First-principles data

Formula & Space group & System & Theory & Remark & Surface energy [J m⁻²] \\
\hline
(211) Cu$_2$CdO$_4$ surface & #88 & - & r2SCAN meta-GGA & - & 1.31 \\
Y2ZrO5 & C2/c & (100) surface & r2SCAN meta-GGA & - & 1.49 \\
(110) NaAg$_3$O$_2$ surface & #72 & - & r2SCAN meta-GGA & - & 0.62 \\
(122) CaCdSe$_2$ surface & #31 & - & r2SCAN+rVV10 & - & 0.51 \\
(11$\bar{2}$) NaAl$_6$Sb$_7$Te$_8$Cl$_{24}$ surface & #1 & - & r2SCAN+rVV10 & - & 0.17 \\
DyTiSbO6 & Pna21 & (211) surface & r2SCAN meta-GGA & may be polar & 1.62 \\
(001) Cu$_2$BeSnS$_4$ surface & #121 & - & r2SCAN+rVV10 & may be polar & 1.47 \\
rhombohedral Al$_{9}$Ni$_{3}$Er & R32 & (11-29) facet, nonmagnetic calculation & r2SCAN meta-GGA & - & 1.83 \\